DFT results

## hexagonal close-packed magnesium, ε_[11-20] = +2.25%, uniaxial
EAM (force field) results
lowest zone-centre optic mode frequency (negative when imaginary): 125.7 1/cm

## chalcopyrite CuGaSe2 in I-42d, -0.8% biaxial strain in the (001) plane
PBEsol results
lowest zone-centre optic mode frequency (negative when imaginary): 64.18 1/cm

## strontium diazenide (SrN2) in No. 139
PET-MAD-S 1.6 (machine-learned potential) results
lowest zone-centre optic mode frequency (negative when imaginary): 231.3 1/cm

## Ba2PCl in No. 166, biaxially strained by -1.5% in the (10-10) plane
PBEsol results
lowest zone-centre optic mode frequency (negative when imaginary): 75.94 1/cm

## ordered Ga0.5Al0.5As0.5Sb0.5 in No. 156, in the GaAlPSb lattice
SevenNet-0 (machine-learned potential) results
lowest zone-centre optic mode frequency (negative when imaginary): 51.65 1/cm

## ordered Sc0.5In0.5N in No. 166, ε_biax = +3% in the (11-20) plane, all other strains zero
PBEsol results
lowest zone-centre optic mode frequency (negative when imaginary): 96.15 1/cm

## GeSi5N8 in Pm, -1.5% uniaxial strain along [010]
GFN1-xTB (tight binding) results
lowest zone-centre optic mode frequency (negative when imaginary): 125.1 1/cm

## fluorite-type ScH2 in Fm-3m, +1% biaxial strain in the (001) plane
PBEsol results
lowest zone-centre optic mode frequency (negative when imaginary): 1005 1/cm

## hexagonal cadmium telluride in No. 186, biaxially strained by +0.8% in the (0001) plane
PBEsol results
lowest zone-centre optic mode frequency (negative when imaginary): 27.89 1/cm

## ordered Sn0.5Ge0.5O2 in No. 65, ε_[100] = +1%, uniaxial
CHGNet 0.3.0 (machine-learned potential) results
lowest zone-centre optic mode frequency (negative when imaginary): 103.5 1/cm

## Ge5Si7 in No. 8
MACE-MPA-0 (machine-learned potential) results
lowest zone-centre optic mode frequency (negative when imaginary): 78.44 1/cm

## L10 NiFe, uniaxial strain ∥ [001]: +1.5%, transverse dimensions constant
EAM (force field) results
lowest zone-centre optic mode frequency (negative when imaginary): 338.0 1/cm

## hexagonal titanium diboride, ε_biax = -3% in the (11-20) plane, all other strains zero
PBEsol results
lowest zone-centre optic mode frequency (negative when imaginary): 553.9 1/cm

## ordered Ga0.5Al0.5P in No. 115, biaxially strained by -1% in the (001) plane
PBE results
lowest zone-centre optic mode frequency (negative when imaginary): 120.3 1/cm
average ε_∞: 9.288
n_∞ (orientational average): 3.048

## Al5C3N in No. 194
PBEsol results
lowest zone-centre optic mode frequency (negative when imaginary): 86.83 1/cm
average ε_∞: 7.260
n_∞ (orientational average): 2.695
optical anisotropy Δn (n_e − n_o): 0.159

## perovskite-type rubidium niobate in No. 38
PBEsol results
lowest zone-centre optic mode frequency (negative when imaginary): 29.64 1/cm
average ε_∞: 5.383

## AlZrCN in No. 123, biaxially strained by +0.75% in the (001) plane
PET-OMAD-S (machine-learned potential) results
lowest zone-centre optic mode frequency (negative when imaginary): 116.5 1/cm

## TiRu2Al in No. 123, ε_[001] = +3%, uniaxial
PBE results
lowest zone-centre optic mode frequency (negative when imaginary): 147.5 1/cm

## BN, sheet
r²SCAN results
lowest zone-centre optic mode frequency (negative when imaginary): 828.4 1/cm

## GeSi7 in Pm, +1.2% uniaxial strain along [001]
r²SCAN results
lowest zone-centre optic mode frequency (negative when imaginary): 91.22 1/cm

## Heusler AuAgZn2, ε_biax = +2.4% in the (001) plane, all other strains zero
SevenNet-l3i5 (machine-learned potential) results
lowest zone-centre optic mode frequency (negative when imaginary): 66.89 1/cm

## WS3 in Pm-3m, +1.2% biaxial strain in the (111) plane
optB88-vdW results
remark: doubtful
lowest zone-centre optic mode frequency (negative when imaginary): -56.24 1/cm

## BiPb2TaO6 in No. 25
SevenNet-l3i5 (machine-learned potential) results
lowest zone-centre optic mode frequency (negative when imaginary): -132.8 1/cm

## 1T-niobium diselenide in No. 164, biaxially strained by -1.5% in the (0001) plane
r²SCAN+rVV10 results
lowest zone-centre optic mode frequency (negative when imaginary): 152.8 1/cm